PET-OMat-S (machine-learned potential) gives tetragonal Pt<sub>4</sub>Cu [I4/mmm] a Hill-averaged shear modulus G<sub>H</sub> of 56.72 GPa, an E<sub>VRH</sub> of 156.4 GPa, a C<sub>11</sub> of 336.6 GPa, a C<sub>12</sub> of 136.4 GPa, a C<sub>13</sub> of 186.2 GPa and a C<sub>33</sub> of 245.6 GPa.
PET-MAD-S 1.6 (machine-learned potential) gives rhombohedral KAg<sub>2</sub>YCl<sub>6</sub> [R-3] a Hill-averaged shear modulus G<sub>H</sub> of 6.54 GPa, an E<sub>VRH</sub> of 17.36 GPa, a C<sub>11</sub> of 33.05 GPa, a C<sub>12</sub> of 17.18 GPa, a C<sub>13</sub> of 10.09 GPa and a C<sub>33</sub> of 19.28 GPa.
PET-OMAD-S (machine-learned potential) predicts that VMo2AlN4 [P3m1] has a Hill-averaged shear modulus G<sub>H</sub> of 47.84 GPa, an E<sub>VRH</sub> of 134.4 GPa, a C<sub>11</sub> of 292.1 GPa, a C<sub>12</sub> of 221.4 GPa, a C<sub>13</sub> of 193.8 GPa and a C<sub>33</sub> of 321.2 GPa.
PET-OMat-S (machine-learned potential) gives tetragonal BaPtZn<sub>2</sub>Si [I4mm] a Hill-averaged shear modulus G<sub>H</sub> of 23.79 GPa, an E<sub>VRH</sub> of 63.89 GPa, a C<sub>11</sub> of 99.51 GPa, a C<sub>12</sub> of 37.98 GPa, a C<sub>13</sub> of 60.28 GPa and a C<sub>33</sub> of 98.81 GPa.
PET-OMAD-S (machine-learned potential) gives monoclinic K<sub>2</sub>Tl<sub>3</sub>InI<sub>6</sub> [C2] a Hill-averaged shear modulus G<sub>H</sub> of 5.79 GPa, an E<sub>VRH</sub> of 15.39 GPa, a Poisson's ratio (Voigt–Reuss–Hill average) of 0.329, a polycrystalline longitudinal sound velocity of 2.075 km/s, a shear sound speed (polycrystalline) of 1.047 km/s and a θ<sub>D</sub>^el of 101.3 K.
MACE-MPA-0 (machine-learned potential) predicts that cubic Sr<sub>3</sub>CaSO<sub>3</sub> [Pm-3m] has a Hill-averaged shear modulus G<sub>H</sub> of 48.25 GPa, an E<sub>VRH</sub> of 116.6 GPa, a C<sub>11</sub> of 144.1 GPa, a C<sub>12</sub> of 27.98 GPa, a C<sub>44</sub> of 42.61 GPa and a maximum zone-centre vibrational frequency of the computational cell of 329.6 cm-1.
PET-MAD-S 1.6 (machine-learned potential) predicts that orthorhombic Ba<sub>2</sub>Au<sub>3</sub>Ge [Pmm2] has a Hill-averaged shear modulus G<sub>H</sub> of 21.51 GPa, an E<sub>VRH</sub> of 56.82 GPa, a Poisson's ratio (Voigt–Reuss–Hill average) of 0.321, a polycrystalline longitudinal sound velocity of 2.975 km/s, a shear sound speed (polycrystalline) of 1.528 km/s and a θ<sub>D</sub>^el of 167.4 K.
PET-OMat-S (machine-learned potential) predicts that NiRhAl2 [Fm-3m] has a Hill-averaged shear modulus G<sub>H</sub> of 38.49 GPa, an E<sub>VRH</sub> of 107.4 GPa, a C<sub>11</sub> of 177.8 GPa, a C<sub>12</sub> of 167.0 GPa, a C<sub>44</sub> of 103.7 GPa and a Poisson's ratio (Voigt–Reuss–Hill average) of 0.395.
PET-OMAD-S (machine-learned potential) predicts that orthorhombic CuSi<sub>2</sub>P<sub>3</sub> [Imm2] has a Hill-averaged shear modulus G<sub>H</sub> of 49.84 GPa, an E<sub>VRH</sub> of 128.5 GPa, a Poisson's ratio (Voigt–Reuss–Hill average) of 0.289, a polycrystalline longitudinal sound velocity of 7.104 km/s, a shear sound speed (polycrystalline) of 3.870 km/s and a θ<sub>D</sub>^el of 493.3 K.
GFN1-xTB (tight binding) gives orthorhombic In<sub>4</sub>NP<sub>2</sub>As [Pmm2] a Hill-averaged shear modulus G<sub>H</sub> of 15.20 GPa, an E<sub>VRH</sub> of 42.23 GPa, a Poisson's ratio (Voigt–Reuss–Hill average) of 0.389, an empirically predicted hardness H<sub>V</sub> of 2.295 GPa, a polycrystalline longitudinal sound velocity of 4.000 km/s and a shear sound speed (polycrystalline) of 1.702 km/s.
MACE-MPA-0 (machine-learned potential) gives orthorhombic CaPbTi<sub>2</sub>O<sub>6</sub> [Pmm2] a Hill-averaged shear modulus G<sub>H</sub> of 41.96 GPa, an E<sub>VRH</sub> of 106.7 GPa, a Poisson's ratio (Voigt–Reuss–Hill average) of 0.272, a polycrystalline longitudinal sound velocity of 5.034 km/s, a shear sound speed (polycrystalline) of 2.818 km/s and a θ<sub>D</sub>^el of 389.4 K.
MACE-MPA-0 (machine-learned potential) predicts that tetragonal RuNi<sub>3</sub>Si<sub>2</sub> [P4mm] has a Hill-averaged shear modulus G<sub>H</sub> of 53.41 GPa, an E<sub>VRH</sub> of 146.8 GPa, a C<sub>11</sub> of 223.9 GPa, a C<sub>12</sub> of 208.6 GPa, a C<sub>13</sub> of 144.0 GPa and a C<sub>33</sub> of 316.6 GPa.